Ge$_{7}$Si$_{7}$C$_{2}$ (P1, triclinic), Sn replacing Si (site 2 of 7), 1 of 14 replaced by r2SCAN -> lattice constant a 3.778 Å, lattice constant b 6.501 Å, lattice constant c 12.42 Å, mean distance from the doped site to its nearest neighbour 2.227 Å, change in volume per atom 2.193 %
SnAc$_{2}$At$_{2}$, Ge replacing Sn in a sheet, 1 of 7 replaced by r2SCAN -> lattice constant a 4.844 Å, height between the outermost atoms 8.007 Å, mean distance from the doped site to its 6 nearest neighbours 3.246 Å, change in area per atom -0.961 %
MoTa$_{2}$S$_{5}$Se, 2D form by r2SCAN -> lattice constant a 5.751 Å, lattice constant b 9.949 Å, height between the outermost atoms 3.257 Å
AlLaBaS$_{4}$ (P2$_{1}$/m, monoclinic), Sc replacing La, 1 of 4 replaced by PBEsol -> lattice constant a 6.537 Å, lattice constant b 6.585 Å, lattice constant c 8.394 Å, mean distance from the doped site to its 6 nearest neighbours 2.667 Å, change in volume per atom -1.536 %
Au$_{4}$RhBa$_{8}$ (R$\bar{3}$m, rhombohedral) by r2SCAN -> lattice constant a 9.333 Å, lattice constant c 22.60 Å
Pd$_{4}$CaGe$_{2}$ (P4$_{2}$/mnm, tetragonal), Ag replacing Pd, 1 of 16 replaced by r2SCAN -> lattice constant a 7.933 Å, lattice constant c 3.853 Å, mean distance from the doped site to its 9 nearest neighbours 2.778 Å, change in volume per atom 0.810 %
potassium trifluorostannate(II) (P2$_{1}$/m, monoclinic) by r2SCAN -> lattice constant a 4.311 Å, lattice constant b 5.903 Å, lattice constant c 7.740 Å
CsCl-type potassium fluoride by HSE06 -> lattice constant a 3.226 Å
AlNb$_{4}$B (P4/mcc, tetragonal) by r2SCAN -> lattice constant a 6.058 Å, lattice constant c 5.085 Å, density 7.288 g/cm³, mean distance to the nearest neighbour 2.457 Å, shortest distance between two atoms 2.440 Å
Zn$_{4}$Cr, thin (110)-oriented layer, thickness ≈ 13 Å, indexed as {210} in the underlying cubic cell by PBEsol -> lattice constant a 3.914 Å, lattice constant b 8.416 Å, mean distance to the nearest neighbour 2.586 Å, height between the outermost atoms 11.35 Å
Sn$_{2}$Mg$_{2}$GeO$_{8}$ (C2/m, monoclinic), Ga replacing Sn, 1 of 4 replaced by r2SCAN -> lattice constant a 11.68 Å, lattice constant b 3.062 Å, lattice constant c 9.846 Å, mean distance from the doped site to its 6 nearest neighbours 2.078 Å, change in volume per atom -1.840 %
AlCo$_{2}$Ir$_{2}$Ti$_{2}$Mg (P$\bar{4}$m2, tetragonal), Zn replacing Al, 1 of 4 replaced by r2SCAN -> lattice constant a 4.261 Å, lattice constant c 6.022 Å, mean distance from the doped site to its 8 nearest neighbours 2.611 Å, change in volume per atom -0.175 %
P$_{2}$WO$_{8}$ (P$\bar{3}$m1, trigonal) by r²SCAN+rVV10 -> lattice constant a 5.133 Å, lattice constant c 5.663 Å, density 4.803 g/cm³, mean distance to the nearest neighbour 1.555 Å, mean spacing of the layers 5.663 Å
SnZnTaMg (P$\bar{1}$, triclinic) by PBEsol -> lattice constant a 4.019 Å, lattice constant b 4.210 Å, lattice constant c 4.204 Å, density 9.087 g/cm³, mean distance to the nearest neighbour 2.907 Å, mean distance from Ta to its 12 nearest neighbours 2.931 Å
SnPt$_{2}$Sr$_{5}$ (I4/mcm, tetragonal), Ca replacing Sr (3-fold site), doped with 10% calcium by r2SCAN -> lattice constant a 8.212 Å, lattice constant c 15.27 Å, mean distance from the doped site to its 3 nearest neighbours 3.098 Å, change in volume per atom -1.569 %
In2GaBSb4 (Pmm2) by r2SCAN -> lattice constant a 4.290 Å, lattice constant b 8.604 Å, lattice constant c 6.254 Å
Pd3AuZn4 (P4/mmm) by r2SCAN -> lattice constant a 2.925 Å, lattice constant c 13.43 Å
Sr-åkermanite (strontium magnesium disilicate), Lu replacing Sr, 1 of 8 replaced by r2SCAN -> lattice constant a 8.016 Å, lattice constant c 5.091 Å, mean distance from the doped site to its 8 nearest neighbours 2.447 Å, change in volume per atom -1.347 %
Ag$_{2}$Ti$_{3}$ (I4/mmm, tetragonal) by r2SCAN -> lattice constant a 3.192 Å, lattice constant c 16.64 Å
Ga$_{2}$Cu$_{2}$ScY (P$\bar{3}$m1, trigonal), In replacing Ga, 1 of 12 replaced by r2SCAN -> lattice constant a 4.278 Å, lattice constant c 6.812 Å, mean distance from the doped site to its 3 nearest neighbours 2.561 Å, change in volume per atom 1.193 %
ZnNiRuHf (Pmmm, orthorhombic), Ti replacing Hf, doped with 25% titanium by r2SCAN -> lattice constant a 3.332 Å, lattice constant b 4.042 Å, lattice constant c 4.147 Å, mean distance from the doped site to its 12 nearest neighbours 2.692 Å, change in volume per atom -2.186 %
CoV$_{8}$ (I4/mmm, tetragonal) by r2SCAN -> lattice constant a 8.786 Å, lattice constant c 2.978 Å
In2GaAs2Sb (Pmm2), Si substituting for Ga (next to 4 As), 1 in 4 by r2SCAN -> lattice constant a 4.332 Å, lattice constant b 4.346 Å, lattice constant c 18.24 Å, mean distance from the doped site to its 4 nearest neighbours 2.442 Å, change in volume per atom -0.012 %
In7NP6 (Cm), Sb substituting for P (site 3 of 3), 1 in 12 by r2SCAN -> lattice constant a 7.104 Å, lattice constant b 28.93 Å, lattice constant c 4.111 Å, mean distance from the doped site to its 4 nearest neighbours 2.758 Å, change in volume per atom 2.346 %
ScNaP$_{2}$S$_{6}$ (Fdd2, orthorhombic) by r2SCAN -> lattice constant a 8.273 Å, lattice constant b 11.27 Å, lattice constant c 21.77 Å
Ga$_{2}$InAsSb$_{2}$ (Pm, monoclinic) by r2SCAN -> lattice constant a 7.509 Å, lattice constant b 4.330 Å, lattice constant c 10.61 Å
Ga$_{2}$CuSc$_{2}$ (P4/mbm, tetragonal) by r2SCAN -> lattice constant a 6.482 Å, lattice constant c 4.223 Å
Ge9Si (I-4), P substituting for Si, 1 in 4 by r2SCAN -> lattice constant a 8.955 Å, lattice constant c 5.666 Å, mean distance from the doped site to its 4 nearest neighbours 2.422 Å, change in volume per atom 1.043 %
MoNi5 (F-43m), Nb substituting for Mo, 1 in 4 by r2SCAN -> lattice constant a 6.484 Å, mean distance from the doped site to its 16 nearest neighbours 2.734 Å, change in volume per atom 0.657 %
TiTaCo4Ni2 (Pmm2) by PBEsol -> lattice constant a 3.580 Å, lattice constant b 3.618 Å, lattice constant c 7.059 Å, density 10.57 g/cm³, mean distance to the nearest neighbour 2.498 Å, mean distance from Ta to its 12 nearest neighbours 2.541 Å
Mg2LaZnP3 (P63/mmc), As substituting for P (3-fold site), 1 in 18 by HSE06 -> lattice constant a 4.144 Å, lattice constant c 21.48 Å, mean distance from the doped site to its 3 nearest neighbours 2.672 Å, change in volume per atom 0.423 %
C15 Ir$_{2}$Pu, Zr replacing Pu, 1 of 8 replaced by PBEsol -> lattice constant a 7.461 Å, mean distance from the doped site to its 16 nearest neighbours 3.114 Å, change in volume per atom -0.651 %